We ran GAM on MgZn2Al2 [I4/mmm] and found that its electronic density of states near the Fermi level (within about 0.4 eV) is 0.317 states/eV per atom.
When B substituting for Si (site 1 of 4) in Ge2Si2C [Imm2] (1 in 20) is calculated with HSE06 hybrid DFT, the electronic density of states near the Fermi level (within about 0.4 eV) is 0.073 states/eV per atom.
We ran DFT (PBEsol) on rhombohedral intermetallic SrCa3Pt2Pd [R3m] and found that its electronic density of states near the Fermi level (within about 0.4 eV) is 0.311 states/eV per atom, its modulus of rigidity (Hill average) is 24.06 GPa, its VRH Young's modulus is 62.70 GPa, its highest Γ-point phonon frequency of the simulation cell is 214.6 1/cm, its mixing energy relative to Ca4Pt2Pd and Sr4Pt2Pd in the R-3m structure is 1.339 meV per atom and its Poisson's ratio (Voigt–Reuss–Hill average) is 0.303.
When a neutral molybdenum antisite on the titanium site (MoTi) in orthorhombic Mo3TiS6Se2 [Pmm2] (48-atom cell) is calculated with r2SCAN meta-GGA, the electronic density of states near the Fermi level (within about 0.4 eV) is 0.247 states/eV per atom.
We ran DFT (PBEsol) on trigonal PtSbSe [P3m1] and found that its electronic density of states near the Fermi level (within about 0.4 eV) is 0.442 states/eV per atom.
When a neutral nickel vacancy defect (VNi) (next to 10 Ni and 2 Ti) in cubic intermetallic TiNi7 [Fm-3m] (32-atom cell) is calculated with HSE06 hybrid DFT, the electronic density of states near the Fermi level (within about 0.4 eV) is 0.266 states/eV per atom, the spin polarization near the Fermi level is -33.28 %, the total spin magnetic moment of the cell is 12.28 μB and the highest spin magnetic moment among all atomic sites is 1.201 μB.
We ran AM05 on a neutral calcium vacancy defect (VCa) in tetragonal calcium nickel indium silicide Ca2Ni4InSi3 [P-4m2] (30-atom cell) and found that its electronic density of states near the Fermi level (within about 0.4 eV) is 0.592 states/eV per atom.
We ran MS0 on phosphorus on the tellurium site (PTe) in trigonal Mo3TaSe7Te [P3m1] (1 in 4) (remark: doubtful: the cells may differ in a second way, such as a distortion that only some of them made, so their differences needn't come from the stated change) and found that its electronic density of states near the Fermi level (within about 0.4 eV) is 0.313 states/eV per atom.
We ran optB88-vdW on Zr4BN2 [Cmcm] and found that its electronic density of states near the Fermi level (within about 0.4 eV) is 0.449 states/eV per atom.
When trigonal Zr3HfSb2As2 [P3m1] is calculated with AM05, the electronic density of states near the Fermi level (within about 0.4 eV) is 0.324 states/eV per atom.
When O substituting for N (next to 6 Ti) in VTiCN [R3m] (1 in 8) is calculated with optPBE-vdW, the electronic density of states near the Fermi level (within about 0.4 eV) is 0.508 states/eV per atom.
When a neutral zirconium vacancy defect (VZr) in hexagonal intermetallic Zr2Fe3Ni [P63/mmc] (36-atom cell) is calculated with HISS (remark: doubtful: the run may have ended in a false, metastable or unconverged electronic or spin state), the electronic density of states near the Fermi level (within about 0.4 eV) is 0.478 states/eV per atom, the spin polarization near the Fermi level is 10.41 %, the total spin magnetic moment of the cell is 4.372 μB and the highest spin magnetic moment among all atomic sites is 3.120 μB.
When tetragonal intermetallic BaMgCu [P4/nmm] is calculated with HSE06 hybrid DFT, the electronic density of states near the Fermi level (within about 0.4 eV) is 0.616 states/eV per atom.
When monoclinic hafnium titanium molybdenum nitride HfTiMo2N2 [Pm] is calculated with DFT (PBEsol), the electronic density of states near the Fermi level (within about 0.4 eV) is 0.458 states/eV per atom.
When cubic intermetallic TiRuNiAl [F-43m] is calculated with BLYP, the electronic density of states near the Fermi level (within about 0.4 eV) is 0.705 states/eV per atom.
When tin on the gallium site (SnGa) (11-fold site) in tetragonal intermetallic YZnGa5 [P4/mmm] (1 in 20) is calculated with DFT (PBEsol), the electronic density of states near the Fermi level (within about 0.4 eV) is 0.361 states/eV per atom.
We ran WC on orthorhombic intermetallic Pd2Au12AlIn [Cmmm] and found that its electronic density of states near the Fermi level (within about 0.4 eV) is 0.337 states/eV per atom.
When orthorhombic intermetallic PdPt5AlIn [Immm] is calculated with r2SCAN meta-GGA, the electronic density of states near the Fermi level (within about 0.4 eV) is 0.652 states/eV per atom, the modulus of rigidity (Hill average) is 76.34 GPa, the VRH Young's modulus is 205.5 GPa, the mixing energy relative to Pd6AlIn and Pt6AlIn in the Fm-3m structure is -4.883 meV per atom, the Poisson's ratio (Voigt–Reuss–Hill average) is 0.346 and the polycrystalline longitudinal sound velocity is 4.437 km s⁻¹.
We ran r2SCAN meta-GGA on a neutral calcium vacancy defect (VCa) in rhombohedral intermetallic CaScAu4Al2 [R-3m] (32-atom cell) and found that its electronic density of states near the Fermi level (within about 0.4 eV) is 0.435 states/eV per atom.
When a neutral Mn-on-Pt antisite (next to 2 Mn and 10 Pt) in MnPt8 [I4/mmm] (27-atom cell) is calculated with DFT (PBEsol), the electronic density of states near the Fermi level (within about 0.4 eV) is 1.070 states/eV per atom, the spin polarization near the Fermi level is 29.93 % and the highest spin magnetic moment among all atomic sites is 3.713 μB.
We ran DFT (PBEsol) on gallium on the tin site (GaSn) in tetragonal intermetallic CaNi4Sn2 [I4/mcm] (1 in 8) and found that its electronic density of states near the Fermi level (within about 0.4 eV) is 0.689 states/eV per atom.
We ran DFT (PBEsol) on tetragonal cobalt gold sulfide Co2AuS4 [I41/amd] and found that its electronic density of states near the Fermi level (within about 0.4 eV) is 0.452 states/eV per atom.
When hexagonal hafnium oxide Hf3O [P6322] is calculated with HISS, the electronic density of states near the Fermi level (within about 0.4 eV) is 0.369 states/eV per atom.
When MoSi2-type AlAu2 [I4/mmm] is calculated with HSE06 hybrid DFT, the electronic density of states near the Fermi level (within about 0.4 eV) is 0.203 states/eV per atom.
We ran HSE06 hybrid DFT on Al substituting for Zn in MgSc2Zn [P4mm] (1 in 8) and found that its electronic density of states near the Fermi level (within about 0.4 eV) is 0.629 states/eV per atom.
We ran r2SCAN meta-GGA on Hf5In3 [P63/mcm] and found that its electronic density of states near the Fermi level (within about 0.4 eV) is 0.760 states/eV per atom.
We ran GFN1-xTB (tight binding) on a neutral carbon vacancy defect (VC) (site 1 of 4) in trigonal SnSi3C2Ge2 [P3m1] (48-atom cell) and found that its electronic density of states near the Fermi level (within about 0.4 eV) is 0.145 states/eV per atom.
When a neutral germanium interstitial (Ge_i) in rhombohedral CrMn2GeS6 [R3] (30-atom cell) is calculated with DFT (PBEsol), the electronic density of states near the Fermi level (within about 0.4 eV) is 0.581 states/eV per atom, the spin polarization near the Fermi level is -46.07 %, the total spin magnetic moment of the cell is 16.29 μB and the highest spin magnetic moment among all atomic sites is 2.394 μB.
When Pt substituting for Rh in Ba6RhPd2Au [R3] (1 in 4) is calculated with DFT (PBEsol), the electronic density of states near the Fermi level (within about 0.4 eV) is 0.613 states/eV per atom.
When a neutral aluminum antisite on the gallium site (AlGa) in trigonal intermetallic CoGa2Al6 [P31m] (54-atom cell) is calculated with r²SCAN+SOC, the electronic density of states near the Fermi level (within about 0.4 eV) is 0.270 states/eV per atom.
When orthorhombic Bi2In2S2SeTe3 [Imm2] is calculated with r2SCAN meta-GGA, the electronic density of states near the Fermi level (within about 0.4 eV) is 0.422 states/eV per atom.
When orthorhombic intermetallic Ca2In8Sn [Cmmm] is calculated with DFT (PBEsol), the electronic density of states near the Fermi level (within about 0.4 eV) is 0.487 states/eV per atom.